We ran PBEsol on trigonal zirconium tantalum carbide (ZrTa5C6) in P-3m1, trigonal (under uniaxial strain of +1% in the [11-20] direction) and found that its volume is 11.3 Å³/atom.